Simulation summary

DFT-r2SCAN gives MnSiB (space group P21/m) a ΔEf of -0.2 eV per atom. DFT-r2SCAN predicts that CrGe (space group P213) has a K0 of 75 GPa.